Calculated properties

Crystal & Space group & Case & Functional & Remark & Lowest plasmon energy for the electric field along the most conductive direction or averaged over directions [eV] \\
\hline
orthorhombic CoFeB & Fmmm & - & r²SCAN, for the best-conducting or the mean polarisation & above a zero of ε1 at 2.13 eV that is too damped to count & 23.77 \\
monoclinic Ta9Ti7Ba6O42 & Cm & - & r²SCAN, for the best-conducting or the mean polarisation & - & 0.62 \\
monoclinic Rh3Sr4C5 & C2/m & wavelength: 555, thickness: 200 & PBEsol, for the best-conducting or the mean polarisation & above a zero of ε1 at 1.51 eV that is too damped to count & 10.84 \\
monoclinic MgAs2 & C2/m & - & r²SCAN+rVV10, for the best-conducting or the mean polarisation & - & 17.27 \\
orthorhombic Hf3As2 & Pnma & - & r²SCAN, for the best-conducting or the mean polarisation & above a zero of ε1 at 0.73 eV that is too damped to count & 19.49 \\
Fe2P-type Pd2Ge & - & - & r²SCAN+rVV10, for the best-conducting or the mean polarisation & above a zero of ε1 at 1.06 eV that is too damped to count & 16.01 \\
hexagonal Pd5La & P6/mmm & - & r²SCAN, for the best-conducting or the mean polarisation & above a zero of ε1 at 0.98 eV that is too damped to count & 7.77 \\
orthorhombic ZrHfN & Pmn21 & - & r²SCAN, for the best-conducting or the mean polarisation & above a zero of ε1 at 1.92 eV that is too damped to count & 17.36 \\
LaB2C2 & P4/mbm & wavelength: 633, thickness: 10 & PBEsol, for the best-conducting or the mean polarisation & - & 1.46 \\
monoclinic MnCu4Te4 & C2/m & wavelength: 633, thickness: 10 & r²SCAN, for the best-conducting or the mean polarisation & above a zero of ε1 at 1.58 eV that is too damped to count & 15.68 \\
La4Bi2O & I4/mmm & - & r²SCAN+rVV10, for the best-conducting or the mean polarisation & above a zero of ε1 at 1.53 eV that is too damped to count & 8.92 \\
orthorhombic Bi3Ca7O2 & Cmmm & - & r²SCAN, for the best-conducting or the mean polarisation & above a zero of ε1 at 1.22 eV that is too damped to count & 9.01 \\
orthorhombic NiTiP2 & Pnma & - & r²SCAN, for the best-conducting or the mean polarisation & above a zero of ε1 at 1.31 eV that is too damped to count & 21.52 \\
trigonal Sn4Se4Br & P-3m1 & - & r²SCAN+rVV10, for the best-conducting or the mean polarisation & above a zero of ε1 at 0.83 eV that is too damped to count & 15.83 \\
Nb2CS MAX phase & - & - & r²SCAN, for the best-conducting or the mean polarisation & above a zero of ε1 at 2.81 eV that is too damped to count & 22.68 \\
orthorhombic BiSnGa & Pnma & - & r²SCAN+rVV10, for the best-conducting or the mean polarisation & - & 13.56 \\